Calculated properties

TiCl3, Sn substitutional on Ti in a sheet, 1 in 8 by PBE → total spin moment per cell 6 μ_B, largest local spin magnetic moment μ_spin 0.763 μ_B
ordered Cd0.5Zn0.5Se0.5Te0.5 [#156], Sb substitutional on Te (next to 3 Cd and 1 Zn), 25% Sb by LDA (remark: doubtful) → total spin moment per cell 0.182 μ_B, largest local spin magnetic moment μ_spin 0.060 μ_B